Computed values

TASK predicts that an O vacancy with added N near the interface of amorphous SiO2 on amorphous InGaZnO4 (0.8 Å into the amorphous InGaZnO4 from interface 1) (remark: one site in one model; includes a wider rearrangement of the stack; an unsure charge correction; the same calculation in HSE06 missed its lab check) has a transition level above valence band of amorphous InGaZnO4 (+5/0) of 1.26 eV and a transition level above valence band of amorphous InGaZnO4 (+5/-1) of 1.27 eV.
HISS gives defect complex of C_O and H near the interface of amorphous Al$_{2}$O$_{3}$ on amorphous InGaZnO$_{4}$ (6.3 Å into the amorphous InGaZnO4 from interface 2) (remark: one site in one model; one charge is only metastable; the passivant doesn't stay bonded at the defect; the defect moves or rebonds away from this site; includes a wider rearrangement of the stack; an unsure charge correction; its depth differs with its charge; the same calculation in HSE06 missed its lab check) a transition level above valence band of amorphous InGaZnO4 (+7/+5) of 5.48 eV.